- CaGe$_{7}$N$_{10}$ (No. 7): DFT-r2SCAN density of states effective mass for electrons 0.29 m₀, effective density of states for electrons at T = 300 K 3.9e+18 cm^-3, E$_{CB2}$ − E$_{CB1}$ 1.29 eV, hole effective mass m$_{h}$* 10 m₀, hole density-of-states effective mass 11 m₀, effective DOS N$_{v}$ (T = 300 K) 9.1e+20 cm^-3